Simulation summary

| Formula | Symmetry | Case | Method | Remark | Result |
|---|---|---|---|---|---|
| adlayer of iPr-dad on Ni/Si-terminated NiSi(111) | - | 1.54 nm² cell, iPr-dad: 1,4-diisopropyl-1,4-diazabutadiene | rev-vdW-DF2 | a lone adsorbate has a lower form | work function of the adsorbate-covered surface at 0.6 per nm² 3.88 eV; adsorbate Bader charge, averaged over the adlayer, at 0.6 adsorbates/nm² -1.45 e |
| an adlayer of CH3O on Al/Cu-terminated η2-CuAl(001) (axes b < c < a) | - | 1.23 nm² cell | rev-vdW-DF2 | the surface itself rearranges; may be far too high, as forms that rebuild the surface were set aside | work function of the adsorbate-covered surface at 8.9 per nm² 2.79 eV; adsorbate Bader charge, averaged over the adlayer, at 8.9 adsorbates/nm² -0.88 e; work function of the adsorbate-covered surface at 9.7 per nm² 3.06 eV; adsorbate Bader charge, averaged over the adlayer, at 9.7 adsorbates/nm² -0.88 e |
| adlayer of acac on Al/Cu-terminated θ-CuAl2(101) | - | 1.41 nm² cell, acac: acetylacetonate | rev-vdW-DF2 | - | work function of the adsorbate-covered surface at 0.7 per nm² 3.71 eV; adsorbate Bader charge, averaged over the adlayer, at 0.7 adsorbates/nm² -1.02 e; work function of the adsorbate-covered surface at 1.4 per nm² 3.18 eV; adsorbate Bader charge, averaged over the adlayer, at 1.4 adsorbates/nm² -1.05 e; work function of the adsorbate-covered surface at 2.1 per nm² 2.82 eV; adsorbate Bader charge, averaged over the adlayer, at 2.1 adsorbates/nm² -1.10 e |
| hexagonal VSi₂ | P6₂22 | freestanding 1.05-nm-thick (0001)-oriented thin film, 5-layer slab | RPBE on rescaled r2SCAN geometries | this method missed its lab check on elements' work functions | Φ 3.96 eV |